Calculated properties

4H-SiC(0001), with one OH on each top Si atom, band of the Si-C stretch of CH3 bonded to Si (mixed with the rock of CH3 bonded to Si; 2 modes per cell) at the reacting site after the step O-H* + SiMe3(NMe2) → O-SiMe3* + HNMe2, 1.0 nm² cell by rev-vdW-DF2 (remark: an idealized termination; the product may have lower forms) -> average interatomic distance in the bonds that stretch 1.876 Å
gaseous MnI2, name: manganese diiodide by B2GP-PLYP-D3(BJ)//ωB97X-D3(BJ) (remark: not checked against measurements; spin-contaminated) -> adiabatic electron affinity 1.45 eV
H-decorated Σ3(110) twist GB in bcc-Mo, GB solute coverage = 1.19 atoms nm⁻² by PBEsol (remark: the same calculation in r2SCAN missed its lab check) -> segregation energy at the most stable site, relative to the most stable site in bulk Mo (negative = bound) -0.59 eV
a Ge dangling bond (backed by two Ge and one O) near the interface of GeO2 on Ge(001), 0.9 Å into the Ge from interface 1, total charge +1, reaction: Ge-H → bare Ge + H in a nearby bond by HSE06 (remark: one path at one site in one model; not checked against measurements) -> energy of the transition state relative to the neutral passivated site alone and a hole at the valence edge of Ge 2.19 eV
aminated monoclinic HfO2(001), with 3.8 bridging NH2 and 3.8 bridging OH per nm², band of the antisymmetric N-H stretch of NH2 bonded to two Hf (4 modes per cell), cell covering 1.1 square nanometres by r2SCAN+rVV10 (remark: not checked against measurements) -> surface-normal component of the infrared intensity per cell 5.1 km/mol
CaAl₄ (I4/mmm, #139), Ca–vacancy pair on the Al sublattice by r2SCAN + transition-state theory with r2SCAN vibrations (remark: this method missed its lab check on diffusion in compounds) -> log10 of the defect diffusion coefficient along the c axis in cm²/s at 300 °C -20.2
Si₃N₄/Si(111) interface, model's 50 Si atoms bonded to four N in the amorphous Si3N4 in a stack by PBEsol on HSE06 geometries (remark: atoms' shifts narrowly missed their lab check; one small model of the interface; the frozen core made Si's shifts 12% too large in test molecules; includes this model's interface dipole) -> mean Si 2p chemical shift (initial state) from the average binding energy in the bulk-like Si region 1.02 eV, lowest initial-state shift ΔE_B of the Si 2p level relative to its mean in the interior of the silicon -0.07 eV, highest Si 2p binding energy shift in the initial-state approximation, referenced to the average inside the silicon 1.76 eV
reduced-density amorphous InGaZnO₄ (ρ = 5.53 g cm⁻³), Zn atom (bonded to 4 O at 1.84 to 2.15 Å), pristine, quenched model 3 by r2SCAN with semicore states (remark: such values missed their lab check; a learned potential made the glass) -> zinc-67 quadrupolar coupling C_Q -37.3 MHz